Calculated properties

Q: What does HSE06-D3(BJ)//r2SCAN+rVV10 give for the reaction O-WF4(OH)* + H2O → O-WF3(OH)2* + HF (co-reactant's ligand exchange; following O-H* + WF6 → O-WF5* + HF and then O-WF5* + H2O → O-WF4(OH)* + HF; the grafted W is bonded to one O of the surface) on α-cristobalite SiO₂(101) with a single-silanol surface concentration of 4.9 × 10¹⁴ cm⁻² (calculated in a cell of 1.63 square nanometers) (remark: not checked against measurements)?
A: The energy of adsorption of the unreacted species (exothermic taken as negative) is -0.83 eV, the energy of the separated products relative to the separated reactants is 0.26 eV, the reaction energy from separated reactants to separated products at the most favorable site found is 0.19 eV, the relative energy of the adsorbed product state before desorption (separated reactants = 0) is -0.23 eV and the energy of desorption of the volatile reaction product is 0.49 eV.